Simulation summary

[r2SCAN+rVV10] GaN(10-10) surface passivated with one fluorine atom on every top-layer gallium and one hydrogen atom on every top-layer nitrogen, etch step *Ga + *NH + HF(g) + HF(g) → *Ga-F + *NH-H + HF(g) (HF splitting its H-F bond over Ga and NH, with a second HF as the proton's relay), 0.99 nm² surface cell (remark: the product has a lower form): length of the new Ga-F bond in the product = 1.83 Å, length of the new N-H bond in the product = 1.04 Å
[r2SCAN on HSE06 geometries] rutile germania (P42/mnm), technetium incorporated on the germanium sublattice, charge -1, spin 1, about D2h symmetry, nucleus: Tc with 6 O at 2.00 to 2.01 Å, part of the defect and with the most spin (remark: not checked against measurements): quadrupole coupling eQVzz/h of ⁹⁹Tc = -48.1 MHz
[HISS] A-lanthana, carbon incorporated on the oxygen sublattice, net magnetization 1 μB (q = -1), 0 μB (q = -2) (remark: such values missed their lab check): vertical emission energy if radiative (electron capture at charge -1) = 0.76 eV, vertical photoionization energy (electron release from charge -2) = 2.29 eV
[HSE06 on r2SCAN geometries] amorphous 1:4:1 indium-gallium-zinc oxide, Ga atom (bonded to 4 O; 3.17 Å from the defect) at interstitial H (charge +1; as a hydroxyl; nearest metals Ga at 2.3 Å, Ga at 2.6 Å, In at 2.7 Å, Zn at 3.0 Å and Ga at 3.2 Å) (remark: such values missed their lab check; a learned potential made the glass): quadrupole coupling C_Q of ⁷¹Ga = -18.0 MHz
[r2SCAN+rVV10] amorphous HfO2 with 6.7 OH/nm², band of the antisymmetric Si-C stretch of CH3 bonded to Si (mixed with the rock of CH3 bonded to Si; 2 modes per cell) at the reacting site after the step O-H* + SiMe3(NMe2) → O-SiMe3* + HNMe2, cell area 1.2 nm² (remark: one small patch, and a learned potential made the glass; the product may have lower forms): mean length of the stretching bonds = 1.873 Å, Cartesian force constant between the bond's two atoms (along the bond) = 14.4 eV/Å², share of the named motion in the band = 58 %
[DFT-r2SCAN] Ta2N (ditantalum nitride) (P-31m), vacancy-mediated yttrium diffusion, substitutional on the Ta site, paired with V_Ta: Bader charge of Y (at the transition state) = 1.50 e, magnetic moment of Y (at the transition state) = 0 μB, relaxation volume (at the transition state) = 6.3 Å³, shortest Y-N distance (at the transition state) = 2.24 Å
[optB86b-vdW on r2SCAN geometries] Ni2Si (dinickel silicide) (Pnma), vacancy-mediated germanium diffusion, at a Ni lattice site with a paired Ni vacancy, cell axes ordered b < a < c (remark: the same calculation in r2SCAN missed its lab check): activation energy of diffusion at a fixed vacancy concentration = 0.80 eV
[DFT-r2SCAN] amorphous In-Ga-Zn oxide (In:Ga:Zn = 10:1:1), O atom (bonded to 2 In and 1 Zn; to 3 In and 1 Zn without the defect; 3.31 Å from the defect) at an O vacancy (charge +2; the missing O was bonded to 2 In and 1 Zn; nearest metals In at 2.4 Å, Zn at 2.5 Å, In at 2.6 Å, In at 3.3 Å and In at 3.6 Å) (remark: not checked against measurements; a learned potential made the glass; the structure isn't a minimum in HSE06; includes a lasting rearrangement of the glass; without the cell's charged background, about 0.2 eV higher per unit of positive charge; with the core hole its sign may differ): initial-state O 1s binding-energy shift (relative to its element's mean in the defect-free film) = -0.04 eV, initial-state O 1s binding-energy shift (relative to the same atom without the defect) = -0.50 eV